Simulation summary

| formula | space group | experiment | functional | formation energy from the elements [eV/atom] |
|---|---|---|---|---|
| Nb$_{2}$Ba$_{5}$O$_{10}$ | #5 | - | BEEF-vdW | -2.88 |
| CoThGe$_{2}$Si | #107 | - | r2SCAN meta-GGA | -0.53 |
| barium antimonate | #162 | - | r2SCAN meta-GGA | -2.08 |
| barium hydroxybromide | #62 | - | r2SCAN meta-GGA | -2.21 |
| Cu5Ga | C2/m | - | r2SCAN meta-GGA | -0.07 |
| Na4V2O7 | C2 | Na4V2O7 (phase not stated): formation enthalpy = -2917 kJ/mol (hexagonal) | r2SCAN meta-GGA | -2.39 |
| AlInS$_{3}$ | #58 | - | r2SCAN+rVV10 | -1.01 |
| TaWSi4 | P6222 | - | r2SCAN meta-GGA | -0.35 |